{"compound": "Ga3PAs2", "space_group": "Imm2", "system": "(100) surface, 4.0 Å film", "method": "PBE", "avg. NN distance rNN [Å]": 2.363, "vertical distance between the film's topmost and bottommost nuclei [Å]": 2.599, "separation of the closest pair of atoms [Å]": 2.313}
{"compound": "Mg3P2", "space_group": "Pn-3m", "system": "(111) surface, 13.8 Å film", "method": "r²SCAN", "avg. NN distance rNN [Å]": 2.543, "vertical distance between the film's topmost and bottommost nuclei [Å]": 11.38, "separation of the closest pair of atoms [Å]": 2.448}
{"compound": "Ba2BiTaO6", "space_group": "C2/m", "system": "(010) surface, 9.0 Å film", "method": "PBEsol", "avg. NN distance rNN [Å]": 2.132, "vertical distance between the film's topmost and bottommost nuclei [Å]": 8.423, "separation of the closest pair of atoms [Å]": 1.860}
{"compound": "trigonal LaYO3", "space_group": "P3m1", "system": "(11-20) facet, 7.6 Å thin film", "method": "PBEsol", "avg. NN distance rNN [Å]": 2.206, "vertical distance between the film's topmost and bottommost nuclei [Å]": 5.918, "separation of the closest pair of atoms [Å]": 2.128}
{"compound": "tetragonal CeFe2Si2", "space_group": "I4/mmm", "system": "(101) facet, 10.9 Å thin film", "method": "LDA", "remark": "doubtful", "avg. NN distance rNN [Å]": 2.356, "vertical distance between the film's topmost and bottommost nuclei [Å]": 9.966, "separation of the closest pair of atoms [Å]": 2.173}
{"compound": "orthorhombic Ru2CoCu", "space_group": "Pmmm", "system": "(110) facet, 6.3 Å thin film", "method": "PBEsol", "remark": "doubtful", "avg. NN distance rNN [Å]": 2.493, "vertical distance between the film's topmost and bottommost nuclei [Å]": 4.364, "separation of the closest pair of atoms [Å]": 2.429}
{"compound": "Cs2GeI6", "space_group": "Fm-3m", "system": "(111) surface, 19.6 Å film", "method": "PBEsol", "avg. NN distance rNN [Å]": 3.028, "vertical distance between the film's topmost and bottommost nuclei [Å]": 16.27, "separation of the closest pair of atoms [Å]": 2.755}
{"compound": "rutile GeO2", "system": "(101) facet, 9.7 Å thin film", "method": "PBEsol", "avg. NN distance rNN [Å]": 1.829, "vertical distance between the film's topmost and bottommost nuclei [Å]": 9.079, "separation of the closest pair of atoms [Å]": 1.779}